First-principles data

crystal, space group, case, theory, remark, result
NH2/NH-terminated β-Si3N4(0001) with 6.0 NH2 nm⁻² and 6.0 NH nm⁻², -, "Cl atom (in Cl4Si2; bonded to Si; Cl-Si 2.17 Å) of the adsorbed product of the step N-H* + N-Si(SiCl3)Cl2* → (N)2Si(SiCl3)Cl* + HCl (earlier: Si2Cl6 binds at N-H and loses Cl as HCl; SiCl3 = trichlorosilyl), at a coverage of 0.67/nm²", r2SCAN ΔSCF on r2SCAN+rVV10 geometries, "its lab check passed, but had no case like this; the product may have lower forms", Cl 2p3/2 XPS binding energy referred to the vacuum level of the surface before adsorption and calibrated to a single measured peak 202.18 eV
bulk YF3, Pnma, etch reaction YF3(s) + 2 HNMe2(g) → YF(NMe2)2(g) + 2 HF(g), ωB97M-V//r2SCAN+rVV10, only r2SCAN+rVV10 has a lab check's verdict, overall reaction energy per removed atom 7.72 eV
amorphous InGaZnO4, -, "O atom (bonded to 2 In and 2 Ga at 1.98 to 2.22 Å), pristine structure from quench run 4", HSE06 on r2SCAN geometries, "such values missed their lab check; a learned potential made the glass; the sign means little, as η is near 1", oxygen-17 quadrupolar coupling C_Q 1.25 MHz
clean α-Al2O3(0001), -, "surface Al atom (bonded to 3 O, and to Ru of the adsorbate; 0.5 Å above the adsorbate-free surface's top heavy atom) beside intact adsorbed Ru(EtCp)2, at a coverage of 0.73/nm²", PBEsol ΔSCF on r2SCAN+rVV10 geometries, "its lab check passed, but had no case like this", Al 2p3/2 BE shift from the substrate signal -0.28 eV
bixbyite diindium trioxide, "Ia-3, No. 206", "native O interstitial (O_i), M_tot = 0 μ_B at q = +2, M_tot = 1 μ_B at q = +1, metastable state at q = +2", HISS, a lower electronic state was found; such values missed their lab check, energy released on relaxing charge state +2 from the equilibrium geometry of charge state +1 to its own 2.63 eV
bare Mo(110) versus amorphous Si3N4 with 4.3 NH2 and 4.3 NH per nm², -, "initial uptake of MoO2Cl2 after the inhibitor trichloro(propyl)silane (100 Pa; a layer with a one-molecule gap in each cell wherever it stays), precursor partial pressure 10 Pa", transition-state theory on optB88-vdW//r2SCAN+rVV10 (no better than guessing on published processes), "r2SCAN+rVV10 missed its lab check on sticking probabilities; first steps on ideal surfaces, not a film's selectivity; one patch of a glass that a learned potential made; the slab has a lower form; this approach missed its lab check on selectivity; uptake on Mo(110) may be too high; uptake on Si3N4 is rough", base-10 logarithm of the uptake rate on Mo(110) relative to Si3N4 at 250 °C 9.1; base-10 logarithm of the uptake rate on Mo(110) relative to Si3N4 at 400 °C 8.0
sellaite (magnesium difluoride), -, substitutional B impurity at the F site (B_F), DD-RSH-CAM, this charge state isn't settled, "r_min(B–F), charge state q = +4 1.35 Å; B off-site displacement, q = +4 1.77 Å; r_min(B–F), charge state q = +2 1.45 Å; B off-site displacement, q = +2 1.67 Å; r_min(B–Mg), charge state q = 0 2.23 Å; B off-site displacement, q = 0 0.11 Å"
SiHOC(CH3)(CHC(CH3)(O)) adsorbed on Sc/Si-terminated ScSi(010) (axes c < a < b), -, -, rev-vdW-DF2, this method missed its lab check; the program warned about an electronic state, "formation energy relative to CH4(g), H2O(g), SiH4(g) and H2(g) 1.96 eV"